At the vdW-DF-C09 level, Tl<sub>2</sub>LiAgIBrCl<sub>2</sub> [Pmm2] shows a conduction-band effective mass of 0.75 mₑ.

According to PBEsol, Ag<sub>3</sub>TaSSe<sub>3</sub> [R3m] has a conduction-band effective mass of 0.45 mₑ.